Simulation summary

The reaction Ta(NMe2)5 → Ta(NMe2)4* + NMe2* (Ta(NMe2)5 = pentakis(dimethylamido)tantalum) at a full inhibitor layer of (dimethylamino)trimethylsilane (bound by SiMe3(NMe2) → SiC5H14N* + ½ H2; 2.0 per nm²), less one molecule per cell, on clean W(110) (1.48 nm² cell, gas at 10 Pa) was studied in transition-state theory on rev-vdW-DF2//r2SCAN+rVV10 (remark: not checked against measurements; a product has no bond to the surface, and might desorb; its electronic state is in doubt; the product can fall back, so it assumes a further step that takes 1 s; the top may be a constrained point on the way into the layer; with estimated vibrations), where its log10 of the net rate per site in s⁻¹ at 150 °C, ignoring competing reactions equals -7.3, its log10 of the net rate per site in s⁻¹ at 250 °C, ignoring competing reactions equals -9.4 and its log10 of the net rate per site in s⁻¹ at 350 °C, ignoring competing reactions equals -10.8.
Within r2SCAN on r2SCAN+rVV10 geometries, the reaction Si-CH3 + NH3 → Si-NH2 + CH4 of one molecule with one Si-CH3 bond in Si<sub>40</sub>C<sub>44</sub>H<sub>60</sub> model of a-SiC:H at 42 at% H (at one 1.85 Å bond picked for a low transition state, with the attacked Si bonded to 4 C, and the leaving C to 3 H and 1 Si at angles of 105°, 111° and 116° to the bond) (remark: barely checked against measurements; the glass is a bond-switching model; probably about 0.2 eV too low, to judge by coupled cluster on molecules) is found to have a saddle-point energy (isolated molecule + pristine glass taken as zero) of 2.08 eV and an E<sub>a</sub> (from the molecule's lowest state next to the bond) of 2.03 eV.
Aniline adsorbed on bare tetragonal W2N(001), of the β-Mo2N type (1.46 nm² cell) was studied in r2SCAN+rVV10 (remark: the slab has a lower form), where its minimum C(molecule)–W(surface) distance equals 2.22 Å, its Δd/d<sub>0</sub> of the molecule's most elongated C-C bond upon adsorption equals 9 % and its net Bader charge on the adsorbed molecule equals -0.98 e.
Within HSE06-D3(BJ), the band of the wag of NH2 bonded to Al and Hf (mixed with the twist of NH2 bonded to Al and Hf; one mode per cell) at the reacting site after the step N-H* + HfCl4 → N-HfCl3* + HCl on saturated AlN(10-10) with one Al–NH<sub>2</sub> bond per topmost Al and one N–H bond per topmost N (0.9 nm² cell) (remark: the product may have lower forms) is found to have a harmonic vibrational wavenumber ν̃ of 895 1/cm.
Within r2SCAN+rVV10, polar orthorhombic (Pca21) Hf0.5Zr0.5O2 with Sc on 6.25% of the cation sites and Ta on 6.25% of the cation sites (stress-free, one quasi-random Hf14Zr14Sc2Ta2O64 cell, single domain, axis 1 the long one and 3 along the polarization as counted from fluorite) is found to have a clamped-ion piezoelectric coefficient e33 of 0.64 C m⁻², a relaxed-ion minus clamped-ion piezoelectric constant e33 of -2.14 C m⁻² and a clamped-ion elastic constant C33 of 441 GPa.
Within LAK on r2SCAN geometries, an O atom (bonded to 2 Ga and 1 Zn; to 1 In, 1 Ga and 1 Zn without the defect; 2.76 Å from the defect) at interstitial H (charge -1; as a hydroxyl; nearest metals Zn at 2.3 Å, Ga at 2.3 Å, In at 2.6 Å, Ga at 2.7 Å and Ga at 3.2 Å) in InGaZnO<sub>4</sub> (amorphous) (remark: such values missed their lab check; a learned potential made the glass; it may ionize in a larger cell; metals trap two of the electrons, and in HSE06 such forms are almost never as stable as charge +1; includes a lasting rearrangement of the glass) is found to have a nuclear quadrupole coupling constant C_Q of ¹⁷O of 4.41 MHz.
the gas-phase electron-impact dissociative ionization GeF(NH<sub>2</sub>) + e⁻ → F⁺ + Ge(NH<sub>2</sub>) + 2e⁻ was studied in r2SCAN-D4//ωB97X-D3(BJ) (remark: not checked against measurements), where its thermochemical threshold at 0 K equals 23.01 eV.
Interstitial Co in monoclinic HfO<sub>2</sub> (#14) (in its lowest form at each charge) was studied in r2SCAN meta-GGA (remark: the supercell may bias an open shell's anisotropy; not checked against measurements), where its formation energy shift per percent of tensile biaxial (001) strain, q = +2, at E<sub>F</sub> = E<sub>V</sub> equals -100 meV/% and its formation energy change per unit tensile strain under [100] uniaxial stress, q = +2, E<sub>F</sub> at the valence band maximum equals -21 meV/%.
Within RPBE ΔSCF on r2SCAN+rVV10 geometries, an N atom (bonded to 2 C and Ta; N-C 1.44 to 1.46 Å, N-Ta 2.05 Å) of intact adsorbed Ta(NMe2)5 on bare TiN (100) substrate (coverage 0.86 per nm²) (remark: not checked against measurements; the hole is probably overscreened in this small cell) is found to have a core-level N 1s binding-energy shift (relative to N bonded to 2 C and Ta in gaseous Ta(NMe2)5, 1.45, 1.45 and 2.04 Å from its heavy neighbours, after adding the adsorbate-free surface's work function) of -1.52 eV.
one Ir adatom on Cl/Si(100)-(2×1) with Cl–Si–Si–Cl dimers was studied in r2SCAN+rVV10 (remark: the saddle lies beneath the surface), where its shortest distance to an Si atom at the transition state of the lowest-barrier hop equals 2.29 Å, its adatom height at the transition state of the easiest hop, relative to the clean surface's outermost atom equals -2.58 Å, its Bader charge at the saddle point for the most favorable hop equals -1.80 e and its absolute Hirshfeld spin moment of the adatom at the saddle point of the easiest hop equals 0.48 Bohr magnetons.
Within optB88-vdW//rev-vdW-DF2, CHNH<sub>2</sub>_ads → CNH<sub>2</sub>_ads + H_ads on silicon-terminated TaSi<sub>2</sub>(10-12) (remark: the same calculation in rev-vdW-DF2 missed its lab check; the surface itself rearranges) is found to have an activation energy from the adsorbed reactant of 0.96 eV.
A Ga atom (neighbours O at 1.83, 1.84, 1.87 and 1.93 Å; nearest metal Zn at 3.07 Å; 4.59 Å from the defect) at an O vacancy (charge +1; the missing O was bonded to 2 Ga and 1 Zn; nearest metals Ga at 1.7 Å, Ga at 2.9 Å, Zn at 3.0 Å, Ga at 3.0 Å and Ga at 3.7 Å) in amorphous Ga-Zn-O with Ga:Zn = 1:1 was studied in LAK on r2SCAN geometries (remark: a learned potential made the glass; this form is never the stable one in HSE06), where its s-projected atomic spin population (PAW sphere) equals 0.004 electrons, its n<sub>p</sub>↑ − n<sub>p</sub>↓ within the atomic PAW sphere equals 0.002 electrons and its d contribution to the atomic spin moment inside the PAW sphere equals 0.001 electrons.
Within r2SCAN+rVV10, a 2-atom nickel nucleus on the surface of monolayer MoS<sub>2</sub> (lowest flat-lying form) is found to have a r<sub>min</sub>(Ni-Ni) within the cluster of 3.12 Å, a shortest interatomic distance to S in the surface of 2.07 Å, a q<sub>B</sub>(cluster) of 0.77 e, a net spin magnetization of the cluster by Hirshfeld partitioning of 0.0 Bohr magnetons and an adhesion energy relative to the free cluster frozen in its supported geometry (positive = bound) of 5.68 eV.
A W atom (bonded to 6 C, and to 3 Ru of the surface) of intact adsorbed W(CO)6 on O-precovered Ru(0001) (0.25 ML, hcp sites, 2×2) (coverage 0.99 per nm²) was studied in r2SCAN+rVV10 (remark: at best metastable, as a reacted form is lower), where its min. W-C bond distance equals 2.06 Å, its largest bond length d(W–C) equals 2.09 Å, its distance from adsorbate W to the bonded surface Ru atom equals 2.82 Å and its height h above the top non-H atom of the adsorbate-free slab equals 1.4 Å.
interstitial Co in amorphous Si<sub>2</sub>N<sub>2</sub>O (charge -1, Fermi level at mid-gap, mean over cells' lowest sites) was studied in PBEsol on r2SCAN geometries (remark: not checked against measurements; a learned potential made the glass; the guest binds to a flaw of the glass in some cells; the glass settled further in some cells; this method may prefer other sites), where its formation energy with μ_Co = E(bulk Co) equals 2.79 eV and its solution energy with a gas-phase Co atom as reference equals -3.04 eV.
Within HSE06 on r2SCAN geometries, an In atom (bonded to 5 O; 3.73 Å from the defect) at an O vacancy (charge 0; the missing O was bonded to 1 In and 2 Ga; nearest metals Ga at 1.6 Å, Ga at 1.6 Å, In at 2.1 Å, Zn at 3.2 Å and In at 3.2 Å) in amorphous 2:1:1 indium-gallium-zinc oxide (remark: such values missed their lab check, which had only other elements; a learned potential made the glass; the sign means little, as η is near 1) is found to have a ¹¹⁵In quadrupolar coupling constant C_Q of -295 MHz.